## F diffusion in bulk fcc Rh
DFT (PBEsol) results
remark: the same calculation in r2SCAN missed its lab check
diffusion activation energy Q, including any defect formation: 2.47 eV

## reaction Hf(N(CH3)2)4(NH2)* → Hf(N(CH3)2)4(NH)* + H* on Hf/N-terminated HfN(100)
rev-vdW-DF2 results
N-H bond length in the transition state (breaking bond): 1.46 Å
TS imaginary mode frequency with a frozen slab (absolute value): 1408 cm⁻¹
total net Bader charge of the adsorbed species in the TS geometry: -1.52 e
zero-point energy contribution to the forward activation barrier: -0.20 eV

## rutile GeO2, Ru at the Ge position, charge +1, spin 3/2, about D2h symmetry, nucleus: O with 2 Ge at 1.89 Å and 1 Ru at 1.94 Å, 1.94 Å from the atom with the most spin, mean of 2 alike
r2SCAN on HSE06 geometries results
¹⁷O NQCC: 6.96 MHz
Voronoi spin population of the atom: 0.095 electrons

## TaN (P-62m), Pd at the N position
PBEsol on r2SCAN geometries results
remark: not checked against measurements; may not be converged with the cell's size
heat of solution of palladium (references: bulk Pd, N2): 7.93 eV

## ZnO, O vacancy neighboring Ag at the Zn position, charge +2, spin 1/2, about Cs symmetry, nucleus: Zn with 4 O at 1.95 to 2.00 Å, 3.07 Å from the atom with the most spin, mean of 2 alike
DD-PBE0 on HSE06 geometries results
remark: the isotropic part lacks core polarization
⁶⁷Zn isotropic hyperfine interaction A_iso: -5.92 MHz
axial component (A∥ − A_iso)/2 of the ⁶⁷Zn hyperfine tensor: 0.88 MHz

## prereaction complex for gas-phase formation of In(OH)3 and HF from In(OH)2F and H2O by protonolysis, spin singlet
ωB97X-D3(BJ) results
relative entropy at 298 K and 1 bar (vs. separated reactants): -123.1 J/(mol K)
Hirshfeld charge of the first reactant fragment: -0.20 e

## the reaction Ir(cod)(Cp)* + O* → Ir(cyclo[CH2CH2CHCHCH2CHCHCH])(Cp)* + OH* on Ir(100), cod: 1,5-cyclooctadiene
RPBE//rev-vdW-DF2 results
remark: this method puts whole depositions too far uphill; an adsorbate's ring lies on the surface, and has nearly left its metal
energy change of the surface reaction, each species adsorbed on its own: -1.72 eV

## ZrSi2 (Cmcm), unsupported 0.48-nm-thick nanosheet with (110) faces, made, atomic layers: 8, termination: Si on both faces, as-cut spacing to next Si layer: 0.37 Å, temperature: 300 K, transport direction: [001]
PBEsol + non-self-consistent spin-orbit coupling on rescaled r2SCAN geometries results
remark: not checked against measurements; partly reconstructed from the ideal cut
Sharvin conductance per unit width: 3.06 G₀/nm
ballistic conductance per unit cross-sectional area: 0.501 ×10¹⁵ S/m²
ballistic conductance per area normalized to the bulk value: 1.33
σ/σ_bulk (same constant τ): 1.07